* V_O+H near the interface of the Hf₀.₅Zr₀.₅O₂/SiO₂/Si(001) stack, 0.1 Å into the amorphous Hf0.5Zr0.5O2 from interface 2, the first interface of SiO2 with Hf0.5Zr0.5O2: HSE06 hybrid DFT (remark: one site in one model; the passivant doesn't stay bonded at the defect; its depth differs with its charge; this method missed its lab check) isotropic Zr-91 hyperfine coupling of the atom with the most spin (charge state 0) 25.7 MHz
* oxygen vacancy near the a-ZrO₂/a-SiO₂ interface, 5.7 Å into the amorphous ZrO2 from interface 2, at a site bonded to 3 Zr: HSE06 hybrid DFT (remark: one site in one model; this method missed its lab check) isotropic Zr-91 hyperfine coupling of the atom with the most spin (charge state +1) -211.8 MHz